Computed values

Task: estimate the r2SCAN+rVV10 result for rhombohedral K4MgCl6 (R-3c).
Answer: compression modulus 22 GPa

Q: What does DFT (r2SCAN) give for rhombohedral Mg3MoO6 (R-3)?
A: The compression modulus is 146 GPa.

Task: estimate the DFT (r2SCAN) result for rhombohedral Zr19C18O (R-3).
Answer: compression modulus 230 GPa

Task: estimate the DFT (r2SCAN) result for monoclinic BaPd5Si12 (C2/m).
Answer: compression modulus 119 GPa